First-principles data

crystal & symmetry & functional & result \\
\hline
AuBiS2 & R-3m & DSH & calculated smallest direct gap 2.633 eV \\
monoclinic indium aluminum antimonide (InAl₃Sb₄) & Cm, No. 8 & DFT-PBEsol & V/N 30.4 Å³ per atom \\